Simulation summary

According to rev-vdW-DF2//r²SCAN+rVV10, the reaction Mo(CO)6 → Mo(CO)5* + CO at a full inhibitor layer of butyltrihydroxysilane (bound by Si(nBu)(OH)3 + H* → SiC4H11O2* + H2O; 2.8 per nm²), less one molecule per cell, on OH-terminated amorphous SiO2 (4.1 OH nm⁻²) (1.45 nm² periodic slab model) (remark: not checked against measurements; an unconfirmed saddle; one patch of a glass that a learned potential made; the slab has a lower form) has a transition-state energy (relative to the separated reactants) of 0.71 eV, an activation barrier (from the adsorbed state) of 1.37 eV and a shift of the transition-state energy by the inhibitor (inhibited less uninhibited surface, each at its best site) of 0.19 eV.

According to r²SCAN+rVV10, the reaction Ru(EtCp)2 → C14H17Ru* + H* (by C-H scission; Ru(EtCp)2 = bis(ethylcyclopentadienyl)ruthenium) at a full inhibitor layer of trimethoxy(propyl)silane (bound by Si(nPr)(OMe)3 → SiC6H15O3* + ½ H2; 1.9 per nm²) on bare Ru(0001) (1.57 nm² cell) (remark: not checked against measurements; an unconfirmed saddle) has a transition-state energy (relative to the separated reactants) of 1.05 eV, an activation barrier (from the adsorbed state) of 1.90 eV and a shift of the transition-state energy by the inhibitor (inhibited less uninhibited surface, each at its best site) of 3.34 eV.

According to rev-vdW-DF2//r²SCAN+rVV10, the reaction Mo(CO)6 → Mo(CO)5* + CO at a full inhibitor layer of (dimethylamino)dimethyl(octyl)silane (bound by SiMe2(nOct)(NMe2) + H* → SiC10H23* + C2H7N; 2.7 per nm²) on OH-terminated amorphous Al2O3 (7.2 OH nm⁻²) (1.11 nm² periodic slab model) (remark: not checked against measurements; from a constrained structure, not a true saddle; one patch of a glass that a learned potential made; the slab has a lower form) has a transition-state energy (relative to the separated reactants) of 5.86 eV and an activation barrier (from the adsorbed state) of 6.57 eV.

According to optB88-vdW//r²SCAN+rVV10, the reaction Mo(C6H6)2 → Mo(C6H6)* + C6H6* on bare W(110) (1.13 nm² cell) (remark: r2SCAN+rVV10 missed its lab check on barriers; a higher saddle may lie on the way; a structure isn't fully relaxed; crowded by its periodic images) has a transition-state energy (relative to the separated reactants) of -2.77 eV.

At the r²SCAN+rVV10 level, the reaction N-H* + HfCl4 → N-HfCl3* + HCl at a full inhibitor layer of acetylacetone (enol) (bound by Hacac + NH2* → C5H7O2* + NH3; 3.4 per nm²), less one molecule per cell, on amorphous Si3N4 with 4.3 NH2 and 4.3 NH per nm² (1.16 nm² cell) (remark: not checked against measurements; from a constrained structure, not a true saddle; its edge-sharing tetrahedra may be unusually reactive; one patch of a glass that a learned potential made; the slab has a lower form) shows a transition-state energy (relative to the separated reactants) of -0.27 eV, an activation barrier (from the adsorbed state) of 1.29 eV and a shift of the transition-state energy by the inhibitor (inhibited less uninhibited surface, each at its best site) of 1.02 eV.